Computed values

PBE+D3(BJ) predicts that a 2D sheet of β-GaS (P6$_{3}$/mmc, No. 194) (2L) has a cleavage energy of 0.30 J/m2.

LDA predicts that a 2D sheet of GeCrTe$_{3}$ (R-3, No. 148) (2L) has a cleavage energy of 0.21 J/m2.

PBE+D3(BJ) gives a sheet of orthorhombic SiP (Cmc21) (1 layer) a cleavage energy of 0.36 J/m2.

PBE+D3(BJ) predicts that a 2D sheet of Hf$_{2}$TiS$_{6}$ (C2/m, No. 12) (2L) has a cleavage energy of 0.44 J/m2.

PBE+D3(BJ) gives a sheet of BiSbS3 (R3m) (2 layers) a cleavage energy of 0.36 J/m2.

PET-OMat-S+D3(BJ) (machine-learned potential) gives a sheet of Hf2ZrSe6 (C2/m) (1 layer) a cleavage energy of 0.43 J/m2.

MACE-MPA-0+D3(BJ) (machine-learned potential) predicts that a 2D sheet of beta-PbO (3L) has a cleavage energy of 0.48 J/m2.

PBE+D3(BJ) gives a sheet of Hf3ZrSe8 (P2/m) (1 layer) a cleavage energy of 0.44 J/m2.